LDA predicts that Mn<sub>Rh</sub> in rhombohedral potassium rhodium selenide KRhSe<sub>2</sub> (space group R3m, rhombohedral) (25% Mn doping) has a net magnetic moment of the simulation cell (spin only) of 3.975 μ_B and a largest single-site spin moment (m<sub>max</sub>) of 3.629 μ_B.